Computed values

zinc-blende GaP (space group F-43m), Ge substituting for Ga, 1 in 16; PET-OMat-S (machine-learned potential); substitutional energy 1.03 eV
LaIrGe3 (space group I4mm), Sb substituting for Ge (5-fold site), 1 in 15; DFT (r2SCAN); substitutional energy 0.38 eV
monoclinic gallium aluminum antimonide Ga₄Al₃Sb₇ (space group Cm, No. 8), Te on the Sb site (site 1 of 7), 1 out of 21; r2SCAN+D3(BJ)-ATM (remark: doubtful: it includes the strain energy of another functional's geometry); substitutional energy 0.42 eV
rhombohedral scandium indium nitride ScInN₂ (space group R-3m, No. 166), Zr on the In site, +1.6% biaxial strain in the (0001) plane (cubic {111}), 1 in 7 substituted; rev-vdW-DF2 (remark: doubtful: it includes the strain energy of another functional's geometry); substitutional energy -3.57 eV
rhombohedral zirconium titanium carbide ZrTiC₂ (space group R-3m, No. 166), Na on the Zr site, 1 out of 7; DFT (PBE); substitutional energy 6.85 eV
w-BN, Zn on the B site, 1 out of 18; DFT (PBEsol); substitutional energy 6.79 eV
rhombohedral platinum gold zinc germanide PtAuZn₂Ge₂ (space group R3m, No. 160), Ga on the Ge site (next to 1 Au, 3 Pt and 6 Zn), 1 out of 8; DFT (PBEsol); substitutional energy -0.24 eV
monoclinic gallium aluminum oxide GaAlO₃ (space group Cm, No. 8), Ti on the Al site (6-fold site), 1 out of 6; DFT (PBEsol); substitutional energy 0.91 eV
orthorhombic BiI₂S₂Sb (space group Pmc2₁, No. 26), Pb on the Bi site, 1 out of 4; DFT-LDA (remark: doubtful: it includes the strain energy of another functional's geometry); substitutional energy 0.48 eV
AuSb2 (space group Pa-3), Li substituting for Au, 1 in 8; DFT (r2SCAN); substitutional energy -0.03 eV
monoclinic magnesium zinc oxide Mg₅ZnO₆ (space group C2/m, No. 12), P on the O site (next to 4 Mg and 2 Zn), 1 out of 12; vdW-DF2 (remark: doubtful: it includes the strain energy of another functional's geometry); substitutional energy 8.27 eV
tetragonal lanthanum ruthenium silicide LaRu₂Si₂ (space group I4/mmm, No. 139), Ge on the Si site, 1 out of 10; DFT (PBEsol); substitutional energy 0.51 eV